ZnInGaO4 (space group R3m), Fe on In's site, ordered model, charge +2, 3 unpaired electrons, no free-carrier scattering, 1e20 defects/cm³ by PBEsol (partly with r2SCAN force constants) + T-matrix and Boltzmann transport (remark: the same calculation in r2SCAN missed its lab check on dopants that give free carriers; the defect's scattering is probably a little low; leaves out scattering by the defect's spin or reorientation; the change in the bonds probably reaches beyond the atoms calculated; the real, disordered material conducts heat much less well) => 300 K lattice thermal conductivity k$_{⊥c}$ 19.6 W m⁻¹ K⁻¹, c-axis lattice thermal conductivity κ$_L$ at room temperature 15.6 W m⁻¹ K⁻¹